DFT results

PBEsol gives NiAs-type SnCu (+1.2% biaxial strain in the (0001) plane) a strain perpendicular to the (0001) plane of -0.629 %.

PBE0 predicts that ordered Cd0.5Hg0.5S (space group P3m1) (at 6 GPa) has a calculated minimum direct band gap of 2.104 eV.